Simulation summary

LDA predicts that Pca2₁ Hf0.5Zr0.5O2 with 12.5% Ga on cation sites, compensated by vacancies on 3.12% of O sites ((111) film at 0% biaxial strain, one quasi-random Hf14Zr14Ga4O62 cell, lowest unconstrained path found for polarization reversal in 32 formula units) (remark: not checked against measurements) has a switching barrier of 64.8 meV per formula unit.
TASK gives V_In with 2 added H near the a-HfO2/a-In2O3 interface (3.0 Å into the amorphous In2O3 from interface 1) (remark: one site in one model; shallow levels aren't counted; includes a wider rearrangement of the stack) a stable charge with the Fermi level at the VBM of amorphous In2O3 of 3 e and a stable charge with the Fermi level at the CBM of amorphous In2O3 of -1 e.
HSE06 gives AlN (wurtzite, overall cation-site occupancy: Mg 25%, Zr 25%, dopants only in every other basal plane) (stress-free, Al24Mg12Zr12N48 cell, single domain) (remark: not checked against measurements) an elastic constant C11 of 269 GPa, an elastic constant C12 of 120 GPa, an elastic constant C13 of 116 GPa, an elastic constant C33 of 189 GPa and an elastic constant C44 of 75 GPa.
harmonic transition-state theory on optB88-vdW//rev-vdW-DF2 gives the reaction NH* → H* + N* on Rh(211) precovered with 9.4 NH per nm² (1.07 nm² cell) (remark: the same calculation in rev-vdW-DF2 missed its lab check on clean surfaces' barriers) a log10 of the forward rate constant in s⁻¹ (200 °C) of 5.2, a log10 of the forward rate constant in s⁻¹ (300 °C) of 6.5 and a log10 of the forward rate constant in s⁻¹ (400 °C) of 7.5.
r2SCAN+rVV10 gives the band of the bend of CH bonded to two C and Mo (the 6th highest in wavenumber of 6 such; 2 modes per cell) at the reacting site after the step aniline → NHPh* + H* (aniline dissociates at a bond to H) on Mo(110) with no preadsorbed species (1.1 nm² cell) (remark: not checked against measurements; the product may have lower forms) an infrared intensity (per cell, field normal to the surface) of 6.5 km/mol.
HSE06 ΔSCF on r2SCAN+rVV10 geometries predicts that a surface N atom (bonded to 2 H and Al, and to Si of the adsorbate; 0.1 Å above the adsorbate-free surface's top heavy atom) beside the adsorbed product of the step N-H* + SiCl4 → N-SiCl3* + HCl on AlN(10-10) with one NH2 on each surface Al atom and one H on each surface N atom (coverage 1.08 per nm²) (remark: its lab check passed, but had no case like this; the product may have lower forms) has a core-level N 1s binding energy (from the vacuum level of the adsorbate-free surface, calibrated to one measured line) of 403.01 eV and a core-level N 1s binding-energy shift (relative to the substrate's own line) of 2.07 eV.
TASK predicts that O interstitial (O_i) near the interface, o-Hf0.5Zr0.5O2(100) on a-Al2O3 (4.1 Å into the amorphous Al2O3 from interface 1, bonded to 3 Al at charge 0, bonded to 3 Al at charge -2) (remark: one site in one model; the defect moves or rebonds away from this site; its depth differs with its charge; the same calculation in HSE06 missed its lab check) has an effective correlation energy U (charge -1) of -1.59 eV.
harmonic transition-state theory on RPBE//rev-vdW-DF2 predicts that the reaction PtO(MeCp)* → Pt(MeCp)* + O* on Pt(111) (remark: an adsorbate's ring lies on the surface, and has nearly left its metal) has a log10 of the forward rate constant in s⁻¹ (200 °C) of 12.4, a log10 of the forward rate constant in s⁻¹ (300 °C) of 12.6 and a log10 of the forward rate constant in s⁻¹ (400 °C) of 12.8.
DD-PBE0 on HSE06 geometries gives the Mn_Ga-As_N complex in wurtzite GaN (space group #186) (charge 0, spin 2, about C3v symmetry, nucleus: N with 3 Ga at 1.92 to 1.93 Å and 1 Mn at 1.99 Å, 1.99 Å from the atom with the most spin, mean of 3 alike) an isotropic ¹⁴N hyperfine coupling a of 0.41 MHz, an axial ¹⁴N hyperfine coupling b (A∥ = a + 2b) of -0.32 MHz, a quadrupole coupling eQVzz/h of ¹⁴N of -1.18 MHz and a net spin on the atom (in its Voronoi cell) of 0.052 electrons.
RPBE//r2SCAN+rVV10 gives the reaction O-H* + Hf(NMe2)4 → O-Hf(NMe2)3* + HNMe2 (first ligand exchange) on hydroxylated β-Ga2O3(010), with 5.8 terminal OH and 5.8 bridging OH per nm² (1.37 nm² cell) (remark: r2SCAN+rVV10 missed its lab check on barriers; a barrierless path may exist; a lower path may exist; a surface atom is also pulled from its site; other bonds change too; the path ends above the lowest product, and the step's own rise may be far lower) an overall barrier (largest rise from any state to a later one, desorption included) of 1.06 eV.
r2SCAN+rVV10 gives the 16-formula-unit anatase TiO2 cell containing 1 Zn_Ti and 2 F_O (lowest arrangement found, stress-free) (remark: this method missed its lab check; these methods wrongly put other TiO2 phases below rutile) an energy relative to the rutile phase of 26.3 meV per formula unit.
LAK on r2SCAN geometries gives an O atom (bonded to 4 In at 2.08 to 2.43 Å) in glassy In2O3 (defect-free, quenched sample 6) (remark: such values missed their lab check; a learned potential made the glass) a quadrupole coupling C_Q of ¹⁷O of 3.23 MHz.
HSE06//r2SCAN+rVV10 gives the reaction O(surface) + F2(g) → 2 F(surface) + 1/2 O2(g) on initially bare rutile GeO2(110), after replacing 5.6 O per nm² by 2 F each (1.07 nm² cell) (remark: not checked against measurements; sensitive to the slab's thickness) a mean reaction energy (from zero up to this coverage) of -4.16 eV.
harmonic transition-state theory on r2SCAN+rVV10//rev-vdW-DF2 gives the reaction CoCl2* + Si* → CoCl* + SiCl* on Si-terminated CoSi2(111) precovered with 16.1 Si per nm² (1.12 nm² cell) (remark: the same calculation in rev-vdW-DF2 missed its lab check on clean surfaces' barriers; the barrier may be too low, as DFT didn't follow the whole path; DFT didn't follow the whole path) a log10 of the backward rate constant in s⁻¹ (300 °C, per site at unit coverages) of 8.3.
HSE06 on r2SCAN geometries gives a Ga atom (bonded to 5 O; 2.98 Å from the defect) at an O vacancy (charge +2; the missing O was bonded to 2 Ga and 1 Zn; nearest metals Zn at 2.8 Å, Ga at 2.9 Å, Ga at 3.0 Å, Zn at 3.0 Å and Ga at 3.3 Å) in amorphous Ga-Zn-O with Ga:Zn = 1:2 (remark: such values missed their lab check; a learned potential made the glass; includes a lasting rearrangement of the glass) a quadrupole coupling C_Q of ⁷¹Ga of 24.3 MHz.
r2SCAN+rVV10 predicts that one HCl molecule in GeSe2 with an amorphous structure (at one cell's bottleneck, centred 1.69 Å from the nearest atom of the undisturbed glass, closest contact H to Se 2.20 Å) (remark: not checked against measurements; a learned potential made the glass; the gas only turns or shifts at the saddle; the barrier is only a lower bound for its path; a lower path may be missing; counted from a lower form of the glass; the top is approximate, as no saddle converged) has a barrier to diffusion (highest point of the easiest path through the glass, relative to the lowest site) of 1.18 eV.
HSE06 ΔSCF gives a C atom (bonded to 3 Si at 1.79 to 1.83 Å; 0.0 Å from the defect's centre; 0.9 Å into the 4H-SiC from the interface at the C face (000-1) of 4H-SiC) at a C dangling bond (backed by three Si) (charge -1; 0.9 Å into the 4H-SiC from the interface at the C face (000-1) of 4H-SiC) in a stack of SiO2 (nitrided) on SiC (4H polytype, polar planes) (remark: atoms' shifts narrowly missed their lab check; one small model of the interface) a core-level C 1s binding-energy shift (relative to the mean line inside the 4H-SiC without the defect) of -1.78 eV.
r2SCAN+rVV10 predicts that the reaction Si-Si + HCl → Si-Cl + H-Si of one molecule with one Si-Si bond in SiOₓ glass (x = 1.75, simulated as Si40O70) (at one 2.35 Å bond picked for a low transition state, with the attacked Si bonded to 3 O and 1 Si, and the leaving Si to 3 O and 1 Si at angles of 102°, 103° and 132° to the bond) (remark: barely checked against measurements; the glass is a bond-switching model; probably about 0.2 eV too low, to judge by coupled cluster on molecules; the highest of 2 saddles) has a transition-state energy (relative to the free gas and the empty glass) of 0.93 eV and an activation barrier (from the molecule's lowest state beside the bond) of 1.32 eV.
r²SCAN predicts that a Zn atom (neighbours O at 1.94, 1.99, 2.02 and 2.08 Å; nearest metal Ga at 3.08 Å; 3.8 Å from the defect) at an O vacancy (charge +2; the missing O was bonded to 1 In, 2 Ga and 1 Zn; nearest metals In at 2.0 Å, Ga at 2.0 Å, Zn at 2.2 Å, Ga at 2.4 Å and Ga at 3.4 Å) in amorphous multicomponent oxide with In, Ga and Zn cations in a mole ratio of 2:3:1 (remark: such values missed their lab check; a learned potential made the glass; includes a lasting rearrangement of the glass) has a quadrupole coupling C_Q of ⁶⁷Zn of 22.1 MHz and a field-gradient asymmetry η of 0.61.
r²SCAN gives an O atom (bonded to 3 In and 1 Zn; 2.89 Å from the defect) at interstitial H (charge -1; as a hydroxyl; nearest metals In at 2.6 Å, In at 2.7 Å, In at 2.8 Å, Zn at 3.2 Å and In at 3.2 Å) in amorphous multicomponent oxide with In, Ga and Zn cations in a mole ratio of 4:1:1 (remark: such values missed their lab check; a learned potential made the glass; it may ionize in a larger cell; metals trap two of the electrons, and in HSE06 such forms are almost never as stable as charge +1) a quadrupole coupling C_Q of ¹⁷O of -2.55 MHz and a field-gradient asymmetry η of 0.83.
HSE06 ΔSCF on r2SCAN+rVV10 geometries gives a Zr atom (in C8H26N4Zr; bonded to 4 N, and to O of the surface) of reacted Zr(NMe2)4 (turned into C8H26N4Zr (with H2 from the slab, on O)) on HfO2(-111) (monoclinic, hydroxylated, 2.3 terminal OH + 2.3 bridging OH + 2.3 H2O per nm²) (coverage 0.76 per nm²) (remark: not checked against measurements; other products may be lower; less sure for a transition metal in a compound) a core-level Zr 3d5/2 binding-energy shift (relative to Zr bonded to 4 N in gaseous Zr(NMe2)4) of 1.26 eV.
ωB97X-D3(BJ) gives the transition state for conversion of Nb(OH)F4 and H2O into Nb(OH)2F3 and HF by homogeneous vapor-phase protonolysis (singlet path) a magnitude of the imaginary frequency of 154 cm-1 and a total Hirshfeld charge on the first reactant's atoms of -0.01 e.
r2SCAN+rVV10//rev-vdW-DF2 gives C2H5 adlayer on Al-terminated NiAl(100) (1.0 nm² cell) (remark: not checked against measurements) a mean formation energy per adsorbate (1.0 per nm², against CH4(g) and H2(g)) of 0.50 eV, a mean formation energy per adsorbate (3.0 per nm², against CH4(g) and H2(g)) of 0.52 eV, a mean formation energy per adsorbate (4.0 per nm², against CH4(g) and H2(g)) of 0.53 eV, a mean formation energy per adsorbate (5.0 per nm², against CH4(g) and H2(g)) of 0.58 eV, a mean formation energy per adsorbate (6.0 per nm², against CH4(g) and H2(g)) of 0.68 eV and a mean formation energy per adsorbate (7.0 per nm², against CH4(g) and H2(g)) of 0.81 eV.
LAK on r2SCAN geometries predicts that a Zn atom (bonded to 4 O at 1.96 to 2.05 Å) in amorphous In-Zn oxide (In:Zn = 1:5) (defect-free, quenched sample 5) (remark: such values missed their lab check; a learned potential made the glass) has a quadrupole coupling C_Q of ⁶⁷Zn of -19.4 MHz.
PBEsol on r2SCAN geometries predicts that an extra Ni atom in amorphous GeS2 (mean over cells' lowest sites) (remark: not checked against measurements; a learned potential made the glass; the guest binds to a flaw of the glass in some cells) has a transition level above valence band (+2/0) of 0.13 eV and a transition level above valence band (0/-1) of 1.09 eV.
optB88-vdW//rev-vdW-DF2 gives the reaction TiCpCl3* → Ti(cyclo[CCHCHCHCH])Cl3* + H* on Al-terminated Al3Ti(110) precovered with 17.1 Al per nm² (1.4 nm² cell) (remark: the same calculation in rev-vdW-DF2 missed its lab check on clean surfaces' barriers; the surface itself rearranges; the barrier may be too low, as DFT didn't follow the whole path; DFT didn't follow the whole path) an energy of the transition state relative to the gas-phase reactant of -0.10 eV and an energy of the transition state less that on the clean surface, both relative to the gas of -0.17 eV.
harmonic transition-state theory on r2SCAN+rVV10//rev-vdW-DF2 predicts that the reaction RuCl4* → RuCl3* + Cl* on Ru(0001) precovered with 15.7 Zn per nm² (1.02 nm² cell) (remark: the same calculation in rev-vdW-DF2 missed its lab check on clean surfaces' barriers; may be too fast, as any rise to the separated fragments isn't counted; may be bound too weakly, as this method favours another spin) has a log10 of the forward rate constant in s⁻¹ (200 °C) of 9.4, a log10 of the forward rate constant in s⁻¹ (300 °C) of 10.2, a log10 of the forward rate constant in s⁻¹ (400 °C) of 10.7 and a log10 of the reaction probability per collision from the gas (300 °C) of 0.0.
RPBE on rescaled r2SCAN geometries gives a free-standing 1.91 nm thick (10-10) film of Re (space group P63/mmc) (16 atomic layers, both faces Re-terminated and cut 0.80 Å above the next layer, 300 K, current along [0001]) (remark: not checked against measurements) a ballistic conductance per width of 25.8 G₀/nm, a ballistic conductance per cross-sectional area of 1.04 ×10¹⁵ S/m², a ratio to the bulk's ballistic conductance per area of 0.694 and a ratio to the bulk's conductivity (at the same constant relaxation time) of 0.483.
LDA gives a bilayer of α-In2Se3-type Al2Te3 (fourfold side up) on α-In2Se3-type Al2Te3 (fourfold side down) in AbBcA BcAaB stacking (sites lettered from the bottom, anions in capitals) (remark: not checked against measurements) a valence band maximum relative to the vacuum above of -4.340 eV and a conduction band minimum relative to the vacuum above of -3.685 eV.
r²SCAN predicts that Te_i in zinc blende CdTe (space group #216) (charge 0) (remark: such values missed their lab check, which had only other elements) has an initial-state Te 3d binding-energy shift from the perfect crystal (mean over 2 atoms 1.4 Å from the defect's centre) of -0.21 eV, an initial-state Cd 3d binding-energy shift from the perfect crystal (mean over 2 atoms 3.0 Å from the defect's centre) of -0.07 eV, an initial-state Cd 3d binding-energy shift from the perfect crystal (mean over 2 atoms 3.5 Å from the defect's centre) of -0.04 eV, an initial-state Te 3d binding-energy shift from the perfect crystal (mean over 2 atoms 4.4 Å from the defect's centre) of 0.02 eV, an initial-state Te 3d binding-energy shift from the perfect crystal (mean over 2 atoms 4.7 Å from the defect's centre) of -0.14 eV and an initial-state Te 3d binding-energy shift from the perfect crystal (mean over 2 atoms 4.8 Å from the defect's centre) of -0.07 eV.
r²SCAN gives an In atom (bonded to 5 O; 3.01 Å from the defect) at interstitial H (charge -1; as H on metal; nearest metals Ga at 1.6 Å, Zn at 2.6 Å, Ga at 2.8 Å, Zn at 2.9 Å and In at 3.0 Å) in amorphous multicomponent oxide with In, Ga and Zn cations in a mole ratio of 1:2:1 (remark: not checked against measurements; a learned potential made the glass; usually not the lowest form at this charge; includes a lasting rearrangement of the glass; without the cell's charged background, about 0.2 eV higher per unit of positive charge; with the core hole its sign may differ) an initial-state In 1s binding-energy shift (relative to its element's mean in the defect-free film) of 0.33 eV and an initial-state In 1s binding-energy shift (relative to the same atom without the defect) of -0.12 eV.
optB86b-vdW on r2SCAN geometries predicts that Na on Mo's site in MoC (space group P-6m2) (remark: not checked against measurements) has a solution energy (against bulk Na and bulk Mo) of 5.81 eV.